compound	symmetry	functional	result
Ag1 Ru1 Sc2	Fm3̄m	DFT (r2SCAN)	bulk modulus 122 GPa
Ni5 Pd1 Te12	C2/m	r²SCAN+rVV10	formation energy -0.25 eV/atom
Hg2 Mg1 Te3	Cc	r²SCAN+rVV10 shifted to the HSE06 gap	refractive index at 589 nm (at 12° from a) 3.39; refractive index at 589 nm (along b) 3.41; refractive index at 589 nm (at 31° from c) 3.50
Ni2RhSb6	P-31m	DFT (r2SCAN)	shear modulus 64.8 GPa; Young's modulus 161 GPa; Poisson ratio 0.24; density 8.15 g/cm³; hydrostatic bulk modulus 102 GPa; universal anisotropy index 0.45
KTl2SbF6	P21/c	DFT (r2SCAN)	nearest neighbours (Sb–F) 2.20 Å; nearest neighbours (K–F) 2.61 Å; nearest neighbours (Tl–F) 2.74 Å
Cl6 K1 Tl2 V1	R3̄	r²SCAN+U+rVV10	band centre from the valence band top (filled shells, V 3d) -1.90 eV; electrons per atom (filled shells, Cl 3p) 5.5; band centre from the valence band top (filled shells, Cl 3p) -2.31 eV
C₅H₉N₂O₈Sm	C222₁	r²SCAN+rVV10	formation energy -1.08 eV/atom
Mo1 Rh5	Cmmm	DFT (r2SCAN)	interband ε2 (0.5 eV) 177; interband ε2 (0.75 eV) 122; interband ε2 (1 eV) 92; interband ε2 (1.25 eV) 84; interband ε2 (1.5 eV) 71; interband ε2 (2 eV) 47
CaMg2Au2Ga2	R-3m	DFT (r2SCAN)	quadrupole coupling size (Mg) 0.443 MHz; highest NQR line (Mg) 0.133 MHz; field gradient Vzz (Ga) 13.3 ×10²¹ V/m²; field gradient's asymmetry (Ga) 0.00; quadrupole coupling size (Ga) 55.1 MHz; highest NQR line (Ga) 27.6 MHz
Cu1 Se3 Sn1 Y1	P2₁/m	r²SCAN+rVV10	electron mass (along b) 0.32 m_e; electron mass (at 5° from a) 0.66 m_e; electron mass (at 5° from the normal to the ab plane) 1.7 m_e
CsK2HgCl5	Immm	r²SCAN+rVV10	mean Bader basin volume (Cs) 39.8 Å³; mean Bader basin volume (K) 21.5 Å³; mean Bader basin volume (Hg) 18.8 Å³; mean Bader basin volume (Cl) 33.8 Å³
La3 Mn1 Pt8	R3m	DFT (r2SCAN)	electrons per atom (filled shells, Pt 5d) 8.9; band centre from the Fermi level (filled shells, Pt 5d) -3.46 eV